First-principles data

Compound, Space group, Method, Mo spin moment [μ_B]
Ge3 Mo5, "P63/mcm, #193", vdW-DF3-opt2, 0.00
Br3 Mo1, "Pmmn, #59", HSE06+D3, 2.00